First-principles data

optB88-vdW//rev-vdW-DF2 run on Langmuir–Hinshelwood step cyclo[CH₂CH₂CHCHCH₂CHCHCH](a) + O(a) → cyclo[CCH₂CH₂CHCHCHCH₂CH](a) + OH(a) over Ir(100) (remark: not checked against measurements) finished: reaction energy with each species adsorbed separately = -0.12 eV